Calculated properties

Q: What does r2SCAN with HSE06 band edges give for interstitial O (O_i) in calcium metagermanate wollastonite?
A: The (2+/1+) charge transition level above the VBM is 1.06 eV, the (2+/1+) charge transition level below the CBM is 4.36 eV, the (1+/0) charge transition level above the VBM is 1.66 eV, the (1+/0) charge transition level below the CBM is 3.76 eV, the (0/2-) charge transition level above the VBM is 2.74 eV and the (0/2-) charge transition level below the CBM is 2.68 eV.

Q: What does HSE give for a tetragonal MgMnGa4Se8(102) slab [P-4, no. 81] (Se termination above MnGa2Se3, from the bulk band edges)?
A: The conduction band minimum below the vacuum level is 3.85 eV.

Q: What does HSE give for a Ga–C defect pair (Ga_Al–C_Al) in alpha-alumina [R-3c, no. 167] (remark: C_Al–Ga_Al(-4) has rearranged away from the named sites; the host may rearrange around C_Al–Ga_Al(-4); C_Al–Ga_Al(-4) may not be converged; C_Al–Ga_Al(-5) can rearrange into a lower defect; C_Al–Ga_Al(-5) has rearranged away from the named sites; the host may rearrange around C_Al–Ga_Al(-5); some electrons of C_Al–Ga_Al(-5) may be the host's own; C_Al–Ga_Al(-5) may not be converged)?
A: The (4-/5-) charge transition level above the VBM is 7.91 eV and the (4-/5-) charge transition level below the CBM is 0.19 eV.

Q: What does r2SCAN with HSE06 band edges give for a Sr substitutional on Ag (Sr_Ag) in tetragonal AgMg2InS4 [I-42m, no. 121] (remark: further charges may be stable)?
A: The number of unpaired electrons (q = +1) is 0.00 and the number of unpaired electrons (q = 0) is 1.

Q: What does HSE give for an orthorhombic calcium metaplumbate(010) slab [Pnma, no. 62] (CaO termination above O, from the bulk band edges)?
A: The conduction band minimum below the vacuum level is 4.16 eV.

Task: estimate the r²SCAN result for an orthorhombic MgB2C2(011) slab [Pnnm, no. 58] (C termination above B).
Answer: direction-averaged surface stress (tensile positive) -0.9 N/m

Q: What does r2SCAN with HSE06 band edges give for a C-on-N antisite (C_N) in monoclinic Ho2Si4CN6 [P21/c, no. 14] (Wyck. 4e, frac. coords [0.46, 0.71, 0.99])?
A: The number of unpaired electrons (q = +1) is 0.00, the number of unpaired electrons (q = 0) is 1 and the number of unpaired electrons (q = -1) is 0.00.

Task: estimate the r²SCAN result for an orthorhombic YNiGa(001) slab [Pnma, no. 62] (Y termination above NiGa).
Answer: outward relaxation of surface Y atoms relative to the slab center -0.17 Å